Crystal & Case & Method & Remark & Log10 of the equilibrium fractional coverage by the intact molecule, ignoring reactions (250 °C) \\
\hline
a-SiO$_{2}$ (4.1 OH/nm²) & H2O adsorbed on a full inhibitor layer of HCOOH (bound by HCOOH + OH* → CHO2* + H2O; 4.1 per nm²), surface cell area 1.45 nm², p = 10 Pa & transition-state theory on HSE06-D3(BJ)//r2SCAN+rVV10 & r2SCAN+rVV10 missed its lab check on layers' densities and losses; one patch of a glass that a learned potential made; the reference surface relaxed to a lower form; the slab has a lower form & -6.1 \\